Calculations on RbK2UCl6 [R3] with r2SCAN+U yield a mean net atomic charge of Rb from Bader analysis of 0.88 e, a mean net atomic charge of K from Bader analysis of 0.87 e, a mean net atomic charge of U from Bader analysis of 2.14 e and a mean net atomic charge of Cl from Bader analysis of -0.79 e. With hybrid DFT (HSE06), we obtain for C8H8ClCuN2 [No. 2] a calculated Eg of 4.35 eV. With DFT (r2SCAN), we obtain for Zr3Rh2IrAl3 [No. 189] a mean net atomic charge of Zr from Bader analysis of 1.61 e, a mean net atomic charge of Rh from Bader analysis of -2.66 e, a mean net atomic charge of Ir from Bader analysis of -3.88 e and a mean net atomic charge of Al from Bader analysis of 1.46 e. With DFT (r2SCAN), we obtain for TaWNi6 [No. 25] an interband contribution to ε2 at 0.5 eV of 39, an interband contribution to ε2 at 0.75 eV of 31, an interband contribution to ε2 at 1 eV of 35, an interband contribution to ε2 at 1.25 eV of 34, an interband contribution to ε2 at 1.5 eV of 33 and an interband contribution to ε2 at 2 eV of 34.